| Crystal | System | Method | Remark | Change in adsorption energy from the clean surface (positive if weaker) [eV] |
|---|---|---|---|---|
| MoCp2Cl2 adsorbed on Mo(110) precovered with 5.7 CH3 per nm² | surface cell area 1.75 nm² | rev-vdW-DF2 | this method missed its lab check on clean surfaces; an adsorbed state may be short-lived; it may split as it lands | 2.19 |